Simulation summary

PBE+D2 gives a sheet of C [R-3m] (2 layers) a cleavage energy E_cl of 0.4 J/m2.

PBE+D3(BJ) gives a nanosheet of trigonal MoSeTe [P-3m1] (4 layers) a cleavage energy E_cl of 0.6 J/m2.

rev-vdW-DF2 gives a nanosheet of rhombohedral ReSTe [R3m] (2 layers) a cleavage energy E_cl of 0.5 J/m2.

DFT-LDA predicts that a sheet of CrI2 [Cmc21] (2 layers) (remark: doubtful) has a cleavage energy E_cl of 0.2 J/m2.

CHGNet 0.3.0+D3(BJ) (machine-learned potential) predicts that a sheet of MnBi2Te4 [R-3m] (2 layers) has a cleavage energy E_cl of 0.3 J/m2.

MACE-MPA-0+D3(BJ) (machine-learned potential) gives a nanosheet of monoclinic ordered In0.75Ga0.25Se [Pm] (1 layer) a cleavage energy E_cl of 0.3 J/m2.

PET-OMAD-S+D3(BJ) (machine-learned potential) predicts that a sheet of NaBiCl4 [C2/m] (2 layers) has a cleavage energy E_cl of 0.3 J/m2.

rev-vdW-DF2 gives a nanosheet of hexagonal BN [P-6m2] (1 layer) a cleavage energy E_cl of 0.3 J/m2.